First-principles data

With PET-MAD-S 1.6 (machine-learned potential), we obtain for TiW₂Ta₂ [C2/m, monoclinic] (remark: without LO-TO splitting) a maximum zone-center phonon frequency (no LO-TO splitting) of 197 cm^-1.
With evGW0@r²SCAN, we obtain for TiLa₂SrO₆ [R3̄, rhombohedral] (on the lattice of CaLa2TiO6) a calculated bandgap of 5.86 eV.
With GW (G0W0@PBEsol), we obtain for Rb₂SeBr₄ [I4/mmm, tetragonal] a calculated bandgap of 4.03 eV.
With HSEsol, we obtain for IrRh₃Mg₄ [R3̄m, rhombohedral] a calculated bandgap of 0.00 eV.